{"compound": "hydroxylated α-cristobalite SiO2(101) with 4.9 single silanols per nm²", "system": "reaction In-O-H* + Hf(NMe2)4 → In-O-Hf(NMe2)3* + HNMe2 (next cycle's ligand exchange; following O-H* + InMe3 → O-InMe2* + CH4 and then O-InMe2* + H2O → O-InMe(OH)* + CH4 and then O-InMe(OH)* + H2O → O-In(OH)2* + CH4; the grafted In is bonded to one O and one OH of the surface), periodic surface cell, 1.63 nm²", "method": "ωB97M-V//r2SCAN+rVV10", "remark": "not checked against measurements", "adsorption energy of the reactant before it reacts (negative values mean binding) [eV]": -2.36, "overall reaction energy, from separated reactants to separated products [eV]": -1.40, "ΔE_rxn from the separated reactants to the separated products, at the most favourable site found [eV]": -1.70, "E_rxn with the gaseous product still adsorbed, relative to the separated reactants [eV]": -2.90, "product desorption energy [eV]": 1.50}
{"compound": "otherwise H-passivated Si(001)-2×1 surface with rebonded SB steps", "system": "reaction GeH4(g) → GeH3* + H* (dissociative adsorption) at the two atoms of the upper terrace's last dimer (bare Si and bare Si), periodic surface cell, 4.73 nm²", "method": "r2SCAN+rVV10", "remark": "not checked against measurements", "adsorption energy of the reactant before it reacts (negative values mean binding) [eV]": -0.20, "reaction energy from separated reactants to product [eV]": -2.38}